{"compound": "Ag1 Cl6 Li2 Mn1", "space_group": "P1, triclinic", "system": "Se-on-Cl substitution (SeCl) (site 5 of 6), 16.7% Se doping", "method": "r2SCAN meta-GGA", "remark": "doubtful", "total magnetization of the cell [μB]": 3, "highest spin magnetic moment among all atomic sites [μB]": 3.885}
{"compound": "Ga1 Mg14 Mn1", "space_group": "P-6m2, hexagonal", "system": "neutral Ga antisite on the Mg site (GaMg) (next to 1 Ga, 10 Mg and 1 Mn), 48-atom host supercell", "method": "rMS-RPBEl", "remark": "doubtful", "total magnetization of the cell [μB]": 11.54}
{"compound": "Al1 Cd1 Sb1 Se1", "space_group": "R3m, rhombohedral", "system": "Sn-on-Sb substitution (SnSb), 1 out of 16", "method": "PBEsol+D3(BJ)", "remark": "doubtful", "total magnetization of the cell [μB]": 0.003, "highest spin magnetic moment among all atomic sites [μB]": 0.000}
{"compound": "Mg1 S3 Te3 Zn5", "space_group": "P3m1, trigonal", "system": "neutral Zn vacancy (VZn) (site 1 of 5), 36-atom host supercell", "method": "r2SCAN+D3(BJ)-ATM", "remark": "doubtful", "total magnetization of the cell [μB]": 0.325, "highest spin magnetic moment among all atomic sites [μB]": 0.056}
{"compound": "cubic CaSiO3 perovskite", "space_group": "Pm-3m", "system": "Co substituting for Ca, 25% Co", "method": "DD-RSH-CAM", "total magnetization of the cell [μB]": 3}
{"compound": "Fe3 Ge2 La1", "space_group": "P63/mmc, hexagonal", "system": "neutral La antisite on the Fe site (LaFe) (7-fold site), 36-atom host supercell", "method": "HSE12", "remark": "doubtful", "total magnetization of the cell [μB]": 45.65}
{"compound": "stannite-type Cu2HgSnS4", "system": "Mo-on-Hg substitution (MoHg), 1 out of 4", "method": "DFT (PBEsol)", "remark": "doubtful: the moment doesn't fit the electron count, so bands are partly filled on this k-mesh", "total magnetization of the cell [μB]": 0.995, "highest spin magnetic moment among all atomic sites [μB]": 0.578}
{"compound": "Cs1 P1 S1 Se2", "space_group": "Immm, orthorhombic", "system": "Bi-on-Se substitution (BiSe), 1 out of 16", "method": "TASK", "total magnetization of the cell [μB]": 0.999, "highest spin magnetic moment among all atomic sites [μB]": 0.453}
{"compound": "In2GaAl5N8", "space_group": "Cm", "system": "neutral N vacancy (site 3 of 8), 32-atom cell", "method": "DFT (PBEsol)", "remark": "doubtful: the moment doesn't fit the electron count, so bands are partly filled on this k-mesh", "total magnetization of the cell [μB]": 0.765, "highest spin magnetic moment among all atomic sites [μB]": 0.029}
{"compound": "ordered Cd0.5Zn0.5O", "space_group": "Cm, monoclinic", "system": "neutral Cd vacancy (VCd) (site 2 of 4), 32-atom host supercell", "method": "DFT (PBEsol)", "remark": "doubtful: the moment doesn't fit the electron count, so bands are partly filled on this k-mesh", "total magnetization of the cell [μB]": 1.605, "highest spin magnetic moment among all atomic sites [μB]": 0.311}
{"compound": "H2 Li1 Na1 S2", "space_group": "C2, monoclinic", "system": "I-on-S substitution (IS), 1 out of 8", "method": "r2SCAN meta-GGA", "remark": "doubtful", "total magnetization of the cell [μB]": 0.333}
{"compound": "BaInVF6", "space_group": "P3m1", "system": "neutral Ba interstitial, 27-atom cell", "method": "r2SCAN+D3(BJ)-ATM", "total magnetization of the cell [μB]": 8, "highest spin magnetic moment among all atomic sites [μB]": 2.160}
{"compound": "ferroelectric KDP (KH2PO4)", "system": "Ge-on-P substitution (GeP), 1 out of 4", "method": "TASK", "total magnetization of the cell [μB]": 1, "highest spin magnetic moment among all atomic sites [μB]": 0.424}
{"compound": "Mg3 O7 Zn4", "space_group": "R3, rhombohedral", "system": "neutral Mg vacancy (VMg), 28-atom host supercell", "method": "DFT-LDA", "total magnetization of the cell [μB]": 2, "highest spin magnetic moment among all atomic sites [μB]": 0.258}
{"compound": "Al1 In2 N4 Sc1", "space_group": "Amm2, orthorhombic", "system": "Mg-on-Sc substitution (MgSc), 1 out of 4", "method": "MS-B86bl", "total magnetization of the cell [μB]": 0.998, "highest spin magnetic moment among all atomic sites [μB]": 0.101}
{"compound": "Al2 Ca1 O4", "space_group": "P21/m, monoclinic", "system": "H-on-O substitution (HO) (site 3 of 4), 12.5% H doping", "method": "r2SCAN meta-GGA", "total magnetization of the cell [μB]": 1, "highest spin magnetic moment among all atomic sites [μB]": 0.143}
{"compound": "skutterudite EuFe4Sb12", "system": "neutral O interstitial (O_i), 34-atom host supercell", "method": "HSE06 hybrid DFT", "remark": "not the ground state", "total magnetization of the cell [μB]": 22.18, "highest spin magnetic moment among all atomic sites [μB]": 6.891}
{"compound": "H2 Hf1 Se1", "space_group": "R3m, rhombohedral", "system": "neutral H vacancy (VH) (site 1 of 2), 32-atom host supercell", "method": "DFT (PBEsol)", "remark": "doubtful", "total magnetization of the cell [μB]": 0.110, "highest spin magnetic moment among all atomic sites [μB]": 0.007}
{"compound": "Co1 F6 Sn1", "space_group": "R-3, rhombohedral", "system": "Fe-on-Co substitution (FeCo), 1 out of 4", "method": "DFT (PBEsol)", "total magnetization of the cell [μB]": 13, "highest spin magnetic moment among all atomic sites [μB]": 3.657}
{"compound": "O8 Si2 Sr3 V1", "space_group": "P-3m1, trigonal", "system": "neutral Si vacancy (Vac_Si), 42-atom host supercell", "method": "r2SCAN meta-GGA", "total magnetization of the cell [μB]": 5, "highest spin magnetic moment among all atomic sites [μB]": 1.275}
{"compound": "Cs2 Mn3 Te4", "space_group": "Ibam, orthorhombic", "system": "Bi-on-Te substitution (BiTe), 1 out of 16", "method": "r2SCAN+rVV10", "remark": "not the ground state", "total magnetization of the cell [μB]": 59, "highest spin magnetic moment among all atomic sites [μB]": 4.584}
{"compound": "O3 S1", "space_group": "P21/c, monoclinic", "system": "Br-on-O substitution (BrO) (site 1 of 3), 1 out of 24", "method": "r2SCAN+D3(BJ)", "total magnetization of the cell [μB]": 1, "highest spin magnetic moment among all atomic sites [μB]": 0.176}
{"compound": "MgO", "space_group": "Fm-3m", "system": "Ni substituting for Mg, 1 in 27", "method": "r2SCAN meta-GGA", "total magnetization of the cell [μB]": 2, "highest spin magnetic moment among all atomic sites [μB]": 1.666}
{"compound": "wurtzite ZnTe", "system": "Fe-on-Zn substitution (FeZn), 1 out of 18", "method": "DFT (PBEsol)", "total magnetization of the cell [μB]": 4, "highest spin magnetic moment among all atomic sites [μB]": 3.139}